{"formula": "CoNiSi4", "sg": "R-3m", "case": "+1% biaxial strain in the (0001) plane", "xc": "PET-OMat-S (machine-learned potential)", "energy relative to the unstrained cell [meV/atom]": 1.850, "mean in-plane stress, positive in tension [GPa]": 2.307}
{"formula": "Mg₂TiSiO₆", "sg": "R3", "case": "[0001] axis strained uniaxially by +3%", "xc": "PBE0", "remark": "doubtful: it includes the strain energy of another functional's geometry", "energy relative to the unstrained cell [meV/atom]": 12.63}
{"formula": "Pb2Cd2SnTe5", "sg": "R3m", "case": "-0.75% biaxial strain in the (0001) plane", "xc": "PET-OMat-S (machine-learned potential)", "energy relative to the unstrained cell [meV/atom]": 0.583, "mean in-plane stress, positive in tension [GPa]": -0.393}
{"formula": "ordered WS₁.₇₅Se₀.₂₅", "sg": "P3m1", "case": "[1-100] axis strained uniaxially by +0.8%", "xc": "PET-OMat-S+D3(BJ) (machine-learned potential)", "energy relative to the unstrained cell [meV/atom]": 0.759, "uniaxial stress, positive in tension [GPa]": 1.694}